First-principles data

1. Cs2AlRe(CN)6 (Fm-3m): r²SCAN+rVV10 scattering efficiency S of the strongest band at Raman shifts from 1800 to 2800 cm⁻¹ 1243.4 10⁻⁹ per cm and steradian